DFT results

At the r2SCAN+rVV10 level, La2PNSe4 (P21/c) shows a theoretical density of 5.16 g/cm³, an E_hull (compound itself excluded from the hull) of 161 meV atom⁻¹ and a crystal binding energy relative to isolated atoms of 4.92 eV atom⁻¹.

According to r2SCAN+U, O9SrV4 (P4/n) has a theoretical density of 3.89 g/cm³ and an E_hull (compound itself excluded from the hull) of 17 meV atom⁻¹.

At the r2SCAN+rVV10 level, MgZrSnO4 (I4/mmm) shows a theoretical density of 5.03 g/cm³, an E_hull (compound itself excluded from the hull) of 181 meV atom⁻¹ and a crystal binding energy relative to isolated atoms of 5.97 eV atom⁻¹.

According to r²SCAN, Sr3Sn (P63/m) has a theoretical density of 3.96 g/cm³, an E_hull (compound itself excluded from the hull) of 79 meV atom⁻¹, a crystal binding energy relative to isolated atoms of 2.64 eV atom⁻¹ and a DOS(EF) of 0.36 per eV per atom.

At the r2SCAN+rVV10 level, PdZrF8 (P21/c) shows a theoretical density of 4.59 g/cm³, an E_hull (compound itself excluded from the hull) of 29 meV atom⁻¹ and a crystal binding energy relative to isolated atoms of 4.46 eV atom⁻¹.

According to PBEsol, Fe7Nb4Sn (P-3m1) has a theoretical density of 9.12 g/cm³, an E_hull (compound itself excluded from the hull) of 55 meV atom⁻¹ and a DOS(EF) of 0.86 per eV per atom.

At the r²SCAN level, Ba4Hf4K2O18OsRu (P2/m) shows a theoretical density of 7.74 g/cm³, an E_hull (compound itself excluded from the hull) of -6 meV atom⁻¹ and a crystal binding energy relative to isolated atoms of 6.29 eV atom⁻¹.

According to r²SCAN, TaMn2Fe6 (I41/amd) has a theoretical density of 9.01 g/cm³, a crystal binding energy relative to isolated atoms of 4.72 eV atom⁻¹ and a DOS(EF) of 0.49 per eV per atom.

According to r²SCAN, As4O12Si (Cmmm) has a theoretical density of 5.49 g/cm³, an E_hull (compound itself excluded from the hull) of 162 meV atom⁻¹ and a crystal binding energy relative to isolated atoms of 4.32 eV atom⁻¹.

According to r2SCAN+U, La2MnO6Sr (P2_1/m) has a theoretical density of 6.31 g/cm³ and an E_hull (compound itself excluded from the hull) of 41 meV atom⁻¹.

According to r2SCAN+rVV10, Co3AsP (R3m) has a theoretical density of 7.84 g/cm³, an E_hull (compound itself excluded from the hull) of 35 meV atom⁻¹, a crystal binding energy relative to isolated atoms of 4.65 eV atom⁻¹ and a DOS(EF) of 0.48 per eV per atom.

At the r²SCAN level, Ba2O3Zn (Cmcm) (spin-restricted) shows a theoretical density of 5.92 g/cm³ and a crystal binding energy relative to isolated atoms of 4.75 eV atom⁻¹.

At the r²SCAN level, Ga2O3Zr (P-3) shows a theoretical density of 4.62 g/cm³, an E_hull (compound itself excluded from the hull) of 388 meV atom⁻¹ and a crystal binding energy relative to isolated atoms of 5.39 eV atom⁻¹.

According to r2SCAN+U+rVV10, GeW2O7 (P21) has a theoretical density of 8.32 g/cm³ and an E_hull (compound itself excluded from the hull) of 49 meV atom⁻¹.

At the r²SCAN level, IrOsTi3 (Cmcm) shows a theoretical density of 11.67 g/cm³, an E_hull (compound itself excluded from the hull) of 17 meV atom⁻¹, a crystal binding energy relative to isolated atoms of 6.63 eV atom⁻¹ and a DOS(EF) of 0.35 per eV per atom.

According to r2SCAN+rVV10, Nb2S5 (P2_1/m) has a theoretical density of 4.22 g/cm³, an E_hull (compound itself excluded from the hull) of 17 meV atom⁻¹, a crystal binding energy relative to isolated atoms of 5.20 eV atom⁻¹ and a DOS(EF) of 0.23 per eV per atom.